First-principles data

hexagonal Ir3Cr in P63/mmc by r2SCAN -> maximum local magnetic moment 1.94 Bohr magnetons, saturation magnetization 0.21 T, abs((N_↑ − N_↓)/(N_↑ + N_↓)) at EF 45 %, energy gain of the FM state over the most stable alternative spin configuration 36 meV per magnetic atom